First-principles data

DFT-r2SCAN predicts that monoclinic Pd8CrMo2 [C2/m] has a number of electrons in occupied 4d states per Mo atom of 5.1, a DOS-weighted average of E − EF over occupied Mo 4d states of -2.62 eV, a number of electrons in occupied 3d states per Cr atom of 4.8, a DOS-weighted average of E − EF over occupied Cr 3d states of -1.72 eV, a number of electrons in occupied 4d states per Pd atom of 9.2 and a DOS-weighted average of E − EF over occupied Pd 4d states of -3.10 eV.
DFT-r2SCAN predicts that orthorhombic SnAg3Ba4 [Pmm2] has a number of electrons in occupied 5p states per Ba atom of 6.0, a DOS-weighted average of E − EF over occupied Ba 5p states of -14.38 eV, a number of electrons in occupied 4d states per Ag atom of 9.9, a DOS-weighted average of E − EF over occupied Ag 4d states of -4.88 eV, a number of electrons in occupied 5s states per Sn atom of 1.7 and a DOS-weighted average of E − EF over occupied Sn 5s states of -6.80 eV.
DFT-r2SCAN predicts that triclinic Bi3SbO7 [P-1] has a number of electrons in occupied 5p states per Sb atom of 1.1, a centre of gravity of the occupied Sb 5p states with respect to the top of the valence band of -4.96 eV, a number of electrons in occupied 2p states per O atom of 5.0 and a centre of gravity of the occupied O 2p states with respect to the top of the valence band of -2.71 eV.
r2SCAN+U gives cubic MoTl2NaF6 [Fm-3m] a number of electrons in occupied 2p states per F atom of 5.6 and a centre of gravity of the occupied F 2p states with respect to the top of the valence band of -4.16 eV.
r2SCAN+U+rVV10 predicts that monoclinic Fe2Na2Cl7 [P21] has a number of electrons in occupied 3d states per Fe atom of 6.0, a centre of gravity of the occupied Fe 3d states with respect to the top of the valence band of -4.92 eV, a number of electrons in occupied 3p states per Cl atom of 5.6 and a centre of gravity of the occupied Cl 3p states with respect to the top of the valence band of -2.56 eV.
DFT-r2SCAN predicts that rhombohedral Fe3MnW2 [R-3m] has a number of electrons in occupied 5d states per W atom of 5.1, a DOS-weighted average of E − EF over occupied W 5d states of -2.64 eV, a number of electrons in occupied 3d states per Mn atom of 5.7, a DOS-weighted average of E − EF over occupied Mn 3d states of -2.76 eV, a number of electrons in occupied 3d states per Fe atom of 6.7 and a DOS-weighted average of E − EF over occupied Fe 3d states of -2.89 eV.
DFT-r2SCAN gives trigonal HfInRbF6 [P-31c] a number of electrons in occupied 4p states per Rb atom of 6.0, a centre of gravity of the occupied Rb 4p states with respect to the top of the valence band of -9.43 eV, a number of electrons in occupied 5s states per In atom of 1.8, a centre of gravity of the occupied In 5s states with respect to the top of the valence band of -1.34 eV, a number of electrons in occupied 5p states per In atom of 0.4 and a centre of gravity of the occupied In 5p states with respect to the top of the valence band of -4.22 eV.
r2SCAN+rVV10 gives monoclinic C21H16N2O [Cc] a number of electrons in occupied 2p states per C atom of 2.7, a centre of gravity of the occupied C 2p states with respect to the top of the valence band of -5.52 eV, a number of electrons in occupied 1s states per H atom of 0.7, a centre of gravity of the occupied H 1s states with respect to the top of the valence band of -6.82 eV, a number of electrons in occupied 2p states per O atom of 4.7 and a centre of gravity of the occupied O 2p states with respect to the top of the valence band of -4.25 eV.